First-principles data

Crystal  Case  Functional  Remark  Thermochemical threshold E_th(0 K) [eV]
the gas-phase ion-pair formation e⁻ + AsCl2(hmds) → AsCl2⁻ + hmds⁺ (rearranged) + e⁻  hmds: bis(trimethylsilyl)amido  ωB97M-V//ωB97X-D3(BJ)  not checked against measurements; a ground state's spin is unsure  7.00